Computed values

r2SCAN run on Sr4GeSiB4O14 [P1, No. 1] finished: heat of formation = -2.89 eV atom⁻¹
r2SCAN run on LiY2Mg2AlB12 [Pmc21], (104) surface finished: E_surf = 1.96 J/m2